First-principles data

| Crystal | Symmetry | System | Theory | Remark | Smallest-magnitude principal value of the ³⁹K hyperfine tensor [MHz] | ³⁹K hyperfine tensor eigenvalue middle in magnitude [MHz] | ³⁹K hyperfine tensor eigenvalue largest in magnitude [MHz] |
|---|---|---|---|---|---|---|---|
| wurtzite GaN | P6_3mc | K_Ga, charge 0, spin 1, about Cs symmetry, nucleus: K with 5 N at 2.35 to 3.05 Å, part of the defect, 2.35 Å from the atom with the most spin | hybrid DFT (HSE06) | the isotropic part lacks core polarization | 9.85 | 15.1 | 20.9 |